Computed values

Crystal  Symmetry  Case  Theory  Result
bulk Janus 3R-MoSSe  -  (0001) plane strained biaxially by +2%, remaining dimensions unchanged  PBE+D3(BJ)  average nearest-neighbor distance 2.460 angstrom; minimum distance from Mo to its nearest neighbors 2.421 angstrom; longest Mo–neighbour distance in the first coordination sphere 2.538 angstrom
Al5Ni2CoPt2  C2/m  uniaxial ε_[010] = +1.6%, ε_⊥ = 0  PBEsol  average nearest-neighbor distance 2.485 angstrom; minimum distance from Al to its nearest neighbors 2.449 angstrom; longest Al–neighbour distance in the first coordination sphere 3.118 angstrom